Simulation summary

crystal, theory, remark, result
Cr3Lu/amorphous HfO2 gate stack, r²SCAN, a learned potential made the glass, Φm of the separated electrode 3.170 eV; work of adhesion Wad for rigid separation 3.281 J/m^2
"crystalline Mo3ZrN4/amorphous Al2O3 gate stack, with 7 O/nm² at the interface", r²SCAN, a learned potential made the glass, Φm of the separated electrode 5.540 eV
"crystalline Mo/amorphous ZrO2 gate stack, with 7 O/nm² at the interface", r²SCAN, a learned potential made the glass, Φm of the separated electrode 5.488 eV; work of adhesion Wad for rigid separation 2.146 J/m^2
"crystalline Pd/amorphous ZrO2 gate stack, with 4.5 O/nm² at the interface", r²SCAN, a learned potential made the glass, Φm of the separated electrode 6.256 eV; work of adhesion Wad for rigid separation 1.942 J/m^2
crystalline W3Hf on amorphous Al2O3 with 2 O/nm² between them, r²SCAN, a learned potential made the glass, Φm of the separated electrode 4.518 eV; work of adhesion Wad for rigid separation 2.872 J/m^2
"largely disordered Zr3Cr/amorphous Al2O3 gate stack, with 7 O/nm² at the interface", r²SCAN, a learned potential made the glass, Φm of the separated electrode 3.287 eV
"largely disordered IrSc/amorphous HfSiO4 gate stack, with 4.5 O/nm² at the interface", r²SCAN, a learned potential made the glass, Φm of the separated electrode 3.491 eV
crystalline TaZrC2 on amorphous ZrO2, r²SCAN, a learned potential made the glass, Φm of the separated electrode 3.226 eV; work of adhesion Wad for rigid separation 1.998 J/m^2